Calculations on S-site C neighboring Mo-site Ti in 2H-MoS2 (2H polytype, at the measured lattice, charge 0, Cs symmetry, local vibrational mode: the 2nd highest of 3) with r2SCAN meta-GGA yield a proportion of the vibrational mode's kinetic energy localised on the carbon of the defect of 0.80, a fraction of the mode's kinetic energy on a Ti atom 2.06 Å from the defect's C atom of 0.07, a fraction of the mode's kinetic energy on a Mo atom 2.00 Å from the defect's C atom of 0.05, a fraction of the mode's kinetic energy on one S atom 2.01 Å from the defect C atom of 0.04 and an angle between the c axis and the displacement of the defect C atom of 74 deg. Calculations on O-site C neighboring Hf-site La in monoclinic HfO2 (charge +3, at a 3-fold site of O, C1 symmetry, local vibrational mode: the highest of 3, mainly a stretch of O-C) with r2SCAN meta-GGA yield a proportion of the vibrational mode's kinetic energy localised on the carbon of the defect of 0.61, a fraction of the mode's kinetic energy on one O atom 1.30 Å from the defect C atom of 0.34 and a fraction of the mode's kinetic energy on one O atom 1.32 Å from the defect C atom of 0.04. With r2SCAN meta-GGA, we obtain for N on O's site next to interstitial H in MgO in Fm-3m (charge +1, Cs but nearly C3v symmetry, local vibrational mode: the 2nd highest of 3, a bend or wag of H across its bond to N) a proportion of the vibrational mode's kinetic energy localised on the hydrogen of the defect of 0.94, a fraction of the mode's kinetic energy on a Mg atom 1.88 Å from the defect's H atom of 0.03 and a vibration angle of the defect's H atom from a ⟨111⟩ direction of 18 deg. Calculations on a native O interstitial neighboring a native O interstitial in cubic Y2O3 (charge -2, C1 symmetry, local vibrational mode: the 3rd highest of 4) with r2SCAN meta-GGA (remark: may lie within the host's longitudinal optical band) yield a fractional contribution to the kinetic energy of the mode from one oxygen atom located 2.65 Å from the defect oxygen of 0.21, a fraction of the mode's kinetic energy on the defect O atom nearest to Y of 0.15, a fractional contribution to the kinetic energy of the mode from one oxygen atom located 2.66 Å from the defect oxygen of 0.09, a fractional contribution to the kinetic energy of the mode from one oxygen atom located 2.63 Å from the defect oxygen of 0.06, a fractional contribution to the kinetic energy of the mode from one oxygen atom located 2.59 Å from the defect oxygen of 0.06 and a fractional contribution to the kinetic energy of the mode from one oxygen atom located 2.69 Å from the defect oxygen of 0.04. Calculations on a C-on-Si antisite neighboring a Si-on-C antisite in 4H-SiC in P6_3mc (4H polytype, charge +1, Cs symmetry, local vibrational mode: the 3rd highest of 5, mostly of atoms other than the defect's C and Si, in a phonon gap) with r2SCAN meta-GGA (remark: less sure, as it changed much in a smaller cell) yield an E_kin(atom)/E_kin(mode) for one C at 1.66 Å from the defect C of 0.39, an E_kin(atom)/E_kin(mode) for one C at 1.67 Å from the defect C of 0.17, a proportion of the vibrational mode's kinetic energy localised on the carbon of the defect of 0.04, a kinetic energy distribution (KED) fraction for one carbon atom in the vicinity of the defect of 0.04 and an E_kin(atom)/E_kin(mode) for one C at 1.65 Å from the defect C of 0.03. With r2SCAN meta-GGA, we obtain for As-site C neighboring As-site O in zinc-blende AlAs in F-43m (charge 0, Cs symmetry, local vibrational mode: the 12th highest of 12 found about its light atoms, in a phonon gap) (remark: further local modes may be missing) a fraction of the mode's kinetic energy on an Al atom 1.94 Å from the defect's O (larger fraction of 2 such atoms) of 0.21, a KE(Al)/KE(mode) for Al at 1.94 Å from defect O (lower ratio of 2 such atoms) of 0.18, a proportion of the vibrational mode's kinetic energy localised on the oxygen of the defect of 0.11, a squared amplitude of the normalised mass-weighted eigenvector on a nearby As atom (highest value among 4 such atoms) of 0.10, a fraction of the mode's kinetic energy on one Al atom 1.93 Å from the defect O atom of 0.05 and a modal KE fraction (nearby As, 2nd highest value of 4) of 0.03. Calculations on a vacancy of O next to interstitial H in wurtzite BeO in P63mc (charge -1, Cs symmetry, local vibrational mode: the highest of 3) with r2SCAN meta-GGA yield a proportion of the vibrational mode's kinetic energy localised on the hydrogen of the defect of 0.97 and an angle between the c axis and the displacement of the defect H atom of 90 deg. Calculations on a vacancy of O next to interstitial H in anatase TiO2 in I41/amd (charge +1, C2v symmetry, local vibrational mode: the highest of 2) with r2SCAN meta-GGA (remark: the H fills the vacancy) yield a proportion of the vibrational mode's kinetic energy localised on the hydrogen of the defect of 0.95 and an angle between the c axis and the displacement of the defect H atom of 89 deg. With r2SCAN meta-GGA, we obtain for Al-site Sc neighboring a native N interstitial in wurtzite AlN in P6_3mc (charge +1, Cs symmetry, local vibrational mode: the only one, mainly a stretch of N-N) a proportion of the vibrational mode's kinetic energy localised on the nitrogen of the defect of 0.54, a fractional contribution to the kinetic energy of the mode from one nitrogen atom located 1.26 Å from the defect nitrogen of 0.46 and an angle between the c axis and the displacement of the defect N atom of 82 deg. With r2SCAN meta-GGA, we obtain for interstitial Be in wurtzite GaN in P63mc (charge +2, C3v symmetry, local vibrational mode: the highest of 3, 2-fold degenerate) a proportion of the vibrational mode's kinetic energy localised on the beryllium of the defect of 0.63, a fraction of the mode's kinetic energy on an N atom 1.68 Å from the defect's Be (largest fraction among 3 such atoms) of 0.08, a kinetic energy distribution (KED) fraction for the 2nd most contributing of 3 N atoms located 1.68 Å from the defect Be of 0.07 and a KE(N)/KE(mode) for N at 1.68 Å from defect Be (3rd highest ratio of 3 such atoms) of 0.07. With r2SCAN meta-GGA, we obtain for F on O's site next to Si on Ge's site in rutile GeO2 in P42/mnm (charge +1, C2v symmetry, local vibrational mode: the highest of 2, mostly of atoms other than the defect's Si and F) (remark: may lie within the host's longitudinal optical band) a fraction of the mode's kinetic energy on one O atom 1.70 Å from the defect Si atom of 0.61, a kinetic energy distribution (KED) fraction for one oxygen atom in the vicinity of the defect of 0.15 and a proportion of the vibrational mode's kinetic energy localised on the silicon of the defect of 0.07. Calculations on an interstitial F atom in c-In2O3 (charge 0, C1 symmetry, local vibrational mode: the 2nd highest of 2, in a phonon gap) with r2SCAN meta-GGA yield a fraction of the mode's kinetic energy on one In atom 2.56 Å from the defect F atom of 0.02. With r2SCAN meta-GGA, we obtain for In-site Cd neighboring a P-on-In antisite in zinc-blende InP (charge +1, Cs symmetry, local vibrational mode: the 7th highest of 9 found about its light atoms, in a phonon gap) (remark: further local modes may be missing) a proportion of the vibrational mode's kinetic energy localised on the phosphorus of the defect of 0.22, a fraction of the mode's kinetic energy on one P atom 2.27 Å from the defect P (largest among 3 such atoms) of 0.15, a fraction of the mode's kinetic energy on one P atom 2.27 Å from the defect P (2nd largest among 3 such atoms) of 0.11, an E_kin(atom)/E_kin(mode) for one P at 2.23 Å from the defect P of 0.10, a fraction of the mode's kinetic energy on one P atom 2.27 Å from the defect P (3rd largest among 3 such atoms) of 0.08 and a vibration angle of the defect's P atom from a ⟨100⟩ direction of 9 deg. Calculations on a vacancy of Zn next to interstitial H in zinc-blende ZnSe in F-43m (charge -1, C3v symmetry, local vibrational mode: the highest of 2, mainly a stretch of Se-H) with r2SCAN meta-GGA yield a proportion of the vibrational mode's kinetic energy localised on the hydrogen of the defect of 0.99 and a vibration angle of the defect's H atom from a ⟨111⟩ direction of 0 deg. With r2SCAN meta-GGA, we obtain for Al on La's site next to Al on La's site in hexagonal La2O3 in P-3m1 (charge 0, Ci but nearly C2h symmetry, local vibrational mode: the 5th highest of 7, mostly of atoms other than the defect's Al and Al) a fraction of the mode's kinetic energy on an O atom 1.81 Å from the defect's Al (larger fraction of 2 such atoms) of 0.44, a KE(O)/KE(mode) for O at 1.81 Å from defect Al (lower ratio of 2 such atoms) of 0.44, a fraction of the mode's kinetic energy on an O atom 1.77 Å from the defect's Al (largest fraction among 4 such atoms) of 0.03, a kinetic energy distribution (KED) fraction for the 2nd most contributing of 4 O atoms located 1.77 Å from the defect Al of 0.03, a KE(O)/KE(mode) for O at 1.77 Å from defect Al (3rd highest ratio of 4 such atoms) of 0.02 and an E_kin(atom)/E_kin(mode) for O at 1.77 Å from the defect Al (rank 4 of 4 such atoms, largest share first) of 0.02. With r2SCAN meta-GGA, we obtain for S-site C neighboring S-site N in tungstenite (WS2) in P6_3/mmc (2H polytype, at the measured lattice, charge -1, C3v symmetry, local vibrational mode: the 4th highest of 4, shared by the defect's C and N) (remark: may lie within the host's longitudinal optical band) a proportion of the vibrational mode's kinetic energy localised on the nitrogen of the defect of 0.36, a proportion of the vibrational mode's kinetic energy localised on the carbon of the defect of 0.21, a maximum kinetic energy distribution (KED) fraction among the 3 tungsten atoms 2.03 Å from the defect's carbon of 0.04, a kinetic energy fraction of the mode localized on the 2nd largest contributor of the 3 W neighbors at 2.03 Å from the defect C of 0.04, a kinetic energy fraction of the mode localised on the 3rd largest contributor of the 3 W neighbours at 2.03 Å from the defect C of 0.04 and an angle between the c axis and the displacement of the defect N atom of 0 deg. Calculations on Se-site O neighboring Se-site O in 2H-WSe2 in P6_3/mmc (2H polytype, at the measured lattice, charge 0, D3h symmetry, local vibrational mode: the 2nd highest of 4, shared by the defect's O and O) with r2SCAN meta-GGA yield a fraction of the mode's kinetic energy on one of the two O atoms of the defect of 0.45, a proportion of the vibrational mode's kinetic energy carried by the other atom of the defect's O pair of 0.45, a maximum kinetic energy distribution (KED) fraction among the 3 tungsten atoms 2.07 Å from the defect's oxygen of 0.03, a kinetic energy fraction of the mode localized on the 2nd largest contributor of the 3 W neighbors at 2.07 Å from the defect O of 0.03, a kinetic energy fraction of the mode localised on the 3rd largest contributor of the 3 W neighbours at 2.07 Å from the defect O of 0.03 and an inclination to the c axis of the motion of one atom of the defect's oxygen pair of 1 deg. Calculations on a substitutional Ga impurity neighboring an interstitial F atom in alpha-Ge (at the measured lattice, charge 0, C1 but nearly Cs symmetry, local vibrational mode: the 2nd highest of 2) with r2SCAN meta-GGA yield a fraction of the mode's kinetic energy on a Ga atom 1.95 Å from the defect's F atom of 0.32, a fraction of the mode's kinetic energy on a Ge atom 1.86 Å from the defect's F atom of 0.19, a proportion of the vibrational mode's kinetic energy localised on the fluorine of the defect of 0.11, a squared amplitude of the normalised mass-weighted eigenvector on a nearby Ge atom (highest value among 3 such atoms) of 0.10, a modal KE fraction (nearby Ge, 2nd highest value of 3) of 0.09 and a fractional contribution of a nearby germanium atom to the kinetic energy of the mode (3rd highest of 3 such contributions) of 0.07. With r2SCAN meta-GGA, we obtain for O-site N neighboring Zn-site Na in B4 ZnO (charge +4, C1 symmetry, local vibrational mode: the 2nd highest of 5 found about its light atoms, mainly a stretch of O-N) (remark: further local modes may be missing) a proportion of the vibrational mode's kinetic energy localised on the nitrogen of the defect of 0.63, a fraction of the mode's kinetic energy on one O atom 1.27 Å from the defect N atom of 0.35, a fraction of the mode's kinetic energy on one O atom 1.25 Å from the defect N atom of 0.02 and an angle between the c axis and the displacement of the defect N atom of 84 deg. Calculations on Te-site F in zinc-blende CdTe in F-43m (charge +1, C2v symmetry, local vibrational mode: the 2nd highest of 2) with r2SCAN meta-GGA yield a proportion of the vibrational mode's kinetic energy localised on the fluorine of the defect of 0.68, a higher of the kinetic energy distribution (KED) fractions for the 2 cadmium atoms 2.21 Å from the defect's fluorine of 0.15, a fraction of the mode's kinetic energy on a Cd atom 2.21 Å from the defect's F atom (smaller fraction of 2 such atoms) of 0.15 and a vibration angle of the defect's F atom from a ⟨100⟩ direction of 0 deg. Calculations on an interstitial H atom in rhombohedral perovskite LaAlO3 (charge -1, Ci symmetry, local vibrational mode: the highest of 3) with r2SCAN meta-GGA yield a proportion of the vibrational mode's kinetic energy localised on the hydrogen of the defect of 0.99 and an angle between the c axis and the displacement of the defect H atom of 55 deg. Calculations on an interstitial O atom neighboring an interstitial O atom in zinc-blende Si0.5Ge0.5 in F-43m (an ordered alloy, charge 0, Cs symmetry, local vibrational mode: the 7th highest of 7, in a phonon gap) with r2SCAN meta-GGA yield a fraction of the mode's kinetic energy on one of the two O atoms of the defect of 0.29, a fraction of the mode's kinetic energy on a Si atom 1.61 Å from the defect's O atom of 0.23, a squared amplitude of the normalized mass-weighted eigenvector on a nearby Ge atom (larger value of 2 such atoms) of 0.14, a mode kinetic energy fraction on the smaller contributor of 2 nearby Ge atoms of 0.14, a proportion of the vibrational mode's kinetic energy carried by the other atom of the defect's O pair of 0.05 and a fraction of the mode's kinetic energy on a Ge atom 1.81 Å from the defect's O atom of 0.02. With r2SCAN meta-GGA, we obtain for Si-site B neighboring an O-on-N antisite in sinoite (Si2N2O) (charge 0, C1 symmetry, local vibrational mode: the 2nd highest of 2, in a phonon gap) (remark: may lie within the host's longitudinal optical band) a squared amplitude of the normalized mass-weighted eigenvector on a nearby Si atom (larger value of 2 such atoms) of 0.23, a fraction of the mode's kinetic energy on one O atom 1.38 Å from the defect B atom of 0.20, a fraction of the mode's kinetic energy on one N atom 1.48 Å from the defect B atom of 0.11, a proportion of the vibrational mode's kinetic energy localised on the boron of the defect of 0.11, a mode kinetic energy fraction on the smaller contributor of 2 nearby Si atoms of 0.09 and a fraction of the mode's kinetic energy on one N atom 1.50 Å from the defect B atom of 0.08. With r2SCAN meta-GGA, we obtain for Ga-site B neighboring As-site Te in zinc-blende GaAs in F-43m (charge +1, C3v symmetry, local vibrational mode: the 2nd highest of 2) a proportion of the vibrational mode's kinetic energy localised on the boron of the defect of 0.93 and a vibration angle of the defect's B atom from a ⟨111⟩ direction of 0 deg.